Simulation summary

At the r2SCAN level, a He interstitial defect in TaSc₅N₆ in C2/m shows a binding energy for single-He insertion of -3.51 eV, a ΔV on adding one He atom of 5.1 Å3 and a net cell magnetic moment change ΔM for one added He atom of 0.00 μB.
At the r2SCAN level, a He interstitial defect in Al₄Mg₈Ba in I4/mmm shows a binding energy for single-He insertion of -1.66 eV, a ΔV on adding one He atom of 11.6 Å3 and a net cell magnetic moment change ΔM for one added He atom of 0.00 μB.
According to r2SCAN, interstitial He in Sc2CuGa8 in P4/mmm has a binding energy for single-He insertion of -1.23 eV, a ΔV on adding one He atom of 6.4 Å3 and a net cell magnetic moment change ΔM for one added He atom of 0.00 μB.
According to r2SCAN, a He interstitial defect in ZrCuSiAs-type MnLaAsO has a binding energy for single-He insertion of -1.42 eV, a ΔV on adding one He atom of 10.0 Å3 and a net cell magnetic moment change ΔM for one added He atom of 0.00 μB.
At the r2SCAN level, a He interstitial defect in Y₃As₂Te in P3̄m1 shows a binding energy for single-He insertion of -1.65 eV, a ΔV on adding one He atom of 8.2 Å3 and a net cell magnetic moment change ΔM for one added He atom of 0.00 μB.
At the r2SCAN level, a He interstitial defect in monoclinic Al₂SrO₄ shows a binding energy for single-He insertion of -0.32 eV, a ΔV on adding one He atom of 2.6 Å3 and a net cell magnetic moment change ΔM for one added He atom of 0.00 μB.
At the r2SCAN level, a He interstitial defect in Ag₁₇Cu₂₃ in P1 shows a binding energy for single-He insertion of -2.53 eV, a ΔV on adding one He atom of 12.3 Å3 and a net cell magnetic moment change ΔM for one added He atom of 0.00 μB.
At the r2SCAN level, interstitial He in Sc8C4N in R-3m shows a binding energy for single-He insertion of -1.41 eV, a ΔV on adding one He atom of 2.4 Å3 and a net cell magnetic moment change ΔM for one added He atom of -1.76 μB.